| formula | space group | system | method | remark | result |
|---|---|---|---|---|---|
| triclinic Sr₃Ge₂B₆O₁₆ | P1̄ | p-type transport | r2SCAN+SOC | The holes are so heavy that they may hop rather than move in bands, which the calculation assumes | Seebeck coefficient at 900 K and a carrier concentration of 1e+18 cm⁻³ 831 μV K⁻¹; Seebeck coefficient at 900 K and a carrier concentration of 1e+19 cm⁻³ 632 μV K⁻¹; Seebeck coefficient at 900 K and a carrier concentration of 1e+20 cm⁻³ 434 μV K⁻¹; Seebeck coefficient at 900 K and a carrier concentration of 1e+21 cm⁻³ 235 μV K⁻¹ |
| monoclinic Cu₂Ga₂SeS₃ | C2 | electrons in the conduction band | HSE06+SOC | - | Seebeck coefficient at 900 K and a carrier concentration of 1e+18 cm⁻³ -422 μV K⁻¹; Seebeck coefficient at 900 K and a carrier concentration of 1e+19 cm⁻³ -231 μV K⁻¹; Seebeck coefficient at 900 K and a carrier concentration of 1e+20 cm⁻³ -87 μV K⁻¹ |
| orthorhombic Cd₂GeAs₄ | Pnma | electrons in the conduction band | HSE06+SOC | - | Seebeck coefficient at 900 K and a carrier concentration of 1e+18 cm⁻³ -410 μV K⁻¹; Seebeck coefficient at 900 K and a carrier concentration of 1e+19 cm⁻³ -365 μV K⁻¹; Seebeck coefficient at 900 K and a carrier concentration of 1e+20 cm⁻³ -199 μV K⁻¹; Seebeck coefficient at 900 K and a carrier concentration of 1e+21 cm⁻³ -56 μV K⁻¹ |
| argyrodite Li₆O(PO₄)Cl | - | electrons in the conduction band | HSE06+SOC | - | Seebeck coefficient at 900 K and a carrier concentration of 1e+18 cm⁻³ -566 μV K⁻¹; Seebeck coefficient at 900 K and a carrier concentration of 1e+19 cm⁻³ -369 μV K⁻¹; Seebeck coefficient at 900 K and a carrier concentration of 1e+20 cm⁻³ -182 μV K⁻¹ |
| h-WO₃ | P6₃/mcm | electrons in the conduction band | HSE06+SOC | - | Seebeck coefficient at 900 K and a carrier concentration of 1e+18 cm⁻³ -612 μV K⁻¹; Seebeck coefficient at 900 K and a carrier concentration of 1e+19 cm⁻³ -417 μV K⁻¹; Seebeck coefficient at 900 K and a carrier concentration of 1e+20 cm⁻³ -238 μV K⁻¹; Seebeck coefficient at 900 K and a carrier concentration of 1e+21 cm⁻³ -86 μV K⁻¹ |
| orthorhombic BaSiN₂ | Cmce | p-type transport | r2SCAN+SOC | - | Seebeck coefficient at 900 K and a carrier concentration of 1e+18 cm⁻³ 751 μV K⁻¹; Seebeck coefficient at 900 K and a carrier concentration of 1e+19 cm⁻³ 553 μV K⁻¹; Seebeck coefficient at 900 K and a carrier concentration of 1e+20 cm⁻³ 357 μV K⁻¹; Seebeck coefficient at 900 K and a carrier concentration of 1e+21 cm⁻³ 178 μV K⁻¹ |
| PbZrO3 | Pnma | holes | HSE06+SOC | - | Seebeck coefficient at 900 K and a carrier concentration of 1e+18 cm⁻³ 720 μV K⁻¹; Seebeck coefficient at 900 K and a carrier concentration of 1e+19 cm⁻³ 522 μV K⁻¹; Seebeck coefficient at 900 K and a carrier concentration of 1e+20 cm⁻³ 325 μV K⁻¹; Seebeck coefficient at 900 K and a carrier concentration of 1e+21 cm⁻³ 144 μV K⁻¹ |
| cubic Cd₃ZnSe₄ | P4̄3m | electrons in the conduction band | r2SCAN+SOC | - | Seebeck coefficient at 900 K and a carrier concentration of 1e+18 cm⁻³ -358 μV K⁻¹; Seebeck coefficient at 900 K and a carrier concentration of 1e+19 cm⁻³ -177 μV K⁻¹; Seebeck coefficient at 900 K and a carrier concentration of 1e+20 cm⁻³ -62 μV K⁻¹ |
| orthorhombic HgZnSe₂ | Pna2₁ | p-type transport | HSE06+SOC | - | Seebeck coefficient at 900 K and a carrier concentration of 1e+18 cm⁻³ 624 μV K⁻¹; Seebeck coefficient at 900 K and a carrier concentration of 1e+19 cm⁻³ 449 μV K⁻¹; Seebeck coefficient at 900 K and a carrier concentration of 1e+20 cm⁻³ 258 μV K⁻¹; Seebeck coefficient at 900 K and a carrier concentration of 1e+21 cm⁻³ 105 μV K⁻¹ |
| InS | Pnnm | electrons | r2SCAN+SOC | - | Seebeck coefficient at 900 K and a carrier concentration of 1e+18 cm⁻³ -594 μV K⁻¹; Seebeck coefficient at 900 K and a carrier concentration of 1e+19 cm⁻³ -397 μV K⁻¹; Seebeck coefficient at 900 K and a carrier concentration of 1e+20 cm⁻³ -210 μV K⁻¹; Seebeck coefficient at 900 K and a carrier concentration of 1e+21 cm⁻³ -105 μV K⁻¹ |
| MgGa2SiAs4 | I-42m | electrons | r2SCAN+SOC | - | Seebeck coefficient at 900 K and a carrier concentration of 1e+18 cm⁻³ -500 μV K⁻¹; Seebeck coefficient at 900 K and a carrier concentration of 1e+19 cm⁻³ -308 μV K⁻¹; Seebeck coefficient at 900 K and a carrier concentration of 1e+20 cm⁻³ -145 μV K⁻¹ |
| rhombohedral Ba₃LaIrO₆ | R3̄c | electrons in the conduction band | HSE06+SOC | - | Seebeck coefficient at 900 K and a carrier concentration of 1e+18 cm⁻³ -678 μV K⁻¹; Seebeck coefficient at 900 K and a carrier concentration of 1e+19 cm⁻³ -480 μV K⁻¹; Seebeck coefficient at 900 K and a carrier concentration of 1e+20 cm⁻³ -284 μV K⁻¹; Seebeck coefficient at 900 K and a carrier concentration of 1e+21 cm⁻³ -102 μV K⁻¹ |
| orthorhombic Pb₂O₃ | Cmcm | p-type transport | r2SCAN+SOC | The undoped crystal's own electrons and holes change the coefficient by 10 μV/K or more up to 10¹⁸ per cm³ at 900 K, and the second set's often at heavier doping and lower temperature too. Those values hang on the gap, and on giving electrons and holes the same relaxation time. r2SCAN usually makes a gap too narrow. HSE06 gives these bands a gap of 1.86 eV | Seebeck coefficient at 900 K and a carrier concentration of 1e+18 cm⁻³ 779 μV K⁻¹; Seebeck coefficient at 900 K and a carrier concentration of 1e+19 cm⁻³ 631 μV K⁻¹; Seebeck coefficient at 900 K and a carrier concentration of 1e+20 cm⁻³ 434 μV K⁻¹; Seebeck coefficient at 900 K and a carrier concentration of 1e+21 cm⁻³ 240 μV K⁻¹ |
| 2H-CuScO2 | P63/mmc | holes | r2SCAN+SOC | - | Seebeck coefficient at 900 K and a carrier concentration of 1e+18 cm⁻³ 889 μV K⁻¹; Seebeck coefficient at 900 K and a carrier concentration of 1e+19 cm⁻³ 691 μV K⁻¹; Seebeck coefficient at 900 K and a carrier concentration of 1e+20 cm⁻³ 492 μV K⁻¹; Seebeck coefficient at 900 K and a carrier concentration of 1e+21 cm⁻³ 292 μV K⁻¹ |
| monoclinic AsS₂ | C2 | p-type transport | r2SCAN+SOC | - | Seebeck coefficient at 900 K and a carrier concentration of 1e+18 cm⁻³ 712 μV K⁻¹; Seebeck coefficient at 900 K and a carrier concentration of 1e+19 cm⁻³ 514 μV K⁻¹; Seebeck coefficient at 900 K and a carrier concentration of 1e+20 cm⁻³ 318 μV K⁻¹; Seebeck coefficient at 900 K and a carrier concentration of 1e+21 cm⁻³ 139 μV K⁻¹ |
| CuAlTe2 | Pm | holes | HSE06+SOC | - | Seebeck coefficient at 900 K and a carrier concentration of 1e+18 cm⁻³ 608 μV K⁻¹; Seebeck coefficient at 900 K and a carrier concentration of 1e+19 cm⁻³ 413 μV K⁻¹; Seebeck coefficient at 900 K and a carrier concentration of 1e+20 cm⁻³ 238 μV K⁻¹; Seebeck coefficient at 900 K and a carrier concentration of 1e+21 cm⁻³ 116 μV K⁻¹ |